{"compound": "RuTi", "space_group": "Pm-3m", "system": "tungsten diffusing by the vacancy mechanism, replacing ruthenium, with a ruthenium-site vacancy as its partner", "method": "r2SCAN", "remark": "this method missed its lab check; an upper bound", "activation energy of diffusion at a fixed vacancy concentration [eV]": 4.31}
{"compound": "RuAl", "space_group": "Pm-3m", "system": "palladium diffusing by the vacancy mechanism, replacing ruthenium, with a ruthenium-site vacancy as its partner", "method": "optB86b-vdW on r2SCAN geometries", "remark": "the same calculation in r2SCAN missed its lab check", "activation energy of diffusion at a fixed vacancy concentration [eV]": 2.15}